First-principles data

decomposition of adsorbed Si3H8 to adsorbed SiH3SiHSiH3 and adsorbed H on silicon-terminated TiSi(210) (indexed with b < c < a) / harmonic transition-state theory on rev-vdW-DF2 (remark: this method missed its lab check on barriers; an adsorbate has partly split; it probably has a faster way to split) / log₁₀(k_−1/s⁻¹), reverse step, per site with θ = 1 for each reacting adsorbate, T = 300 °C: 6.0
elementary step SiH3CH3* → CH3* + SiH3* on the Si-terminated tetragonal MoSi2(112) slab bearing 4.0 N(CH3)2 species per nm², simulation cell of 1.24 nm² in the surface plane / harmonic transition-state theory on rev-vdW-DF2 (remark: this method missed its lab check on clean surfaces' barriers; an adsorbed state may be short-lived; the barrier may be too low, as DFT didn't follow the whole path) / log₁₀(k_−1/s⁻¹), reverse step, per site with θ = 1 for each reacting adsorbate, T = 300 °C: -3.2